Calculated properties

reaction H2* → 2 H* on Al-terminated Al3Ta(110) precovered with 21.5 H per nm², lateral cell area: 1.4 nm² by optB88-vdW//rev-vdW-DF2 (remark: not checked against measurements; the layer rearranges into a higher form than its reference, and a lower one may exist; the layer is metastable; the products may have a lower form, or attract) => reaction energy (each species adsorbed separately) 0.70 eV
c-Si, (Se(Si)–Au(Si)) defect complex, charge +1, spin 1, about C3v symmetry, nucleus: Si with 4 Si at 2.35 to 2.36 Å, 5.84 Å from the atom with the most spin, mean of 3 alike by HSE (remark: the ground state is unsure; the isotropic part lacks core polarization) => principal ²⁹Si hyperfine value (smallest in size) -4.40 MHz, principal ²⁹Si hyperfine value (middle in size) -4.54 MHz, principal ²⁹Si hyperfine value (largest in size) -8.73 MHz
gaseous W(CO)5(thf), name: pentacarbonyl(tetrahydrofuran)tungsten by ωB97M-V//ωB97X-D3(BJ) => change in the cation's energy on relaxing from the neutral's geometry -0.30 eV, change in the anion's energy on relaxing from the neutral's geometry (the anion is in loosely held pieces) -0.68 eV
reaction Si2H6* → 2 SiH3* on Ni/Si-terminated NiSi(010) (axes b < a < c) by RPBE//rev-vdW-DF2 (remark: an adsorbate has partly split) => activation barrier from the adsorbed reactant 0.34 eV
a-In–Ga–Zn–O with cation ratio In:Ga:Zn = 3:1:2, O atom (bonded to 3 In and 1 Zn; 3.92 Å from the defect) at an O vacancy holding two H (charge 0; as two H on metals; the missing O was bonded to 1 In and 2 Zn; nearest metals Zn at 2.0 Å, In at 2.0 Å, Zn at 2.3 Å, In at 3.2 Å and Ga at 3.5 Å) by LAK on r²SCAN geometries (remark: such values missed their lab check; a learned potential made the glass) => quadrupole coupling C_Q of ¹⁷O -2.63 MHz
indium gallium oxide (amorphous, 3 In per 1 Ga), Ga atom (neighbours O at 1.90, 1.98, 1.99, 2.03, 2.05 and 2.11 Å; nearest metal In at 3.04 Å; 2.22 Å from the defect) at interstitial H (charge +1; as a hydroxyl; nearest metals Ga at 2.2 Å, In at 2.6 Å, In at 3.0 Å, Ga at 3.1 Å and In at 3.2 Å) by LAK on r²SCAN geometries (remark: such values missed their lab check; a learned potential made the glass) => quadrupole coupling C_Q of ⁷¹Ga -16.0 MHz, field-gradient asymmetry η 0.79
V_O with added H near the a-Al2O3/a-InGa3Zn2O8 interface, z = 1.2 Å into amorphous Al2O3, with z = 0 at interface 1 by r²SCAN (remark: one site in one model; one charge is only metastable; the defect moves or rebonds away from this site; the same calculation in HSE06 missed its lab check) => transition level above valence band of amorphous InGa3Zn2O8 (+1/0) 3.74 eV, transition level above valence band of amorphous InGa3Zn2O8 (+1/-1) 3.16 eV
gaseous SiF3(NHtBu), name: (tert-butylamino)trifluorosilane by CCSD(T)//ωB97X-D3(BJ) (remark: not checked against measurements) => vertical ionization energy 9.94 eV, adiabatic ionization energy 9.30 eV